First-principles data

When hexagonal Ti4N2PAs (space group P-6m2, no. 187) is calculated with GGA-PBEsol, the bulk modulus B is 204 GPa.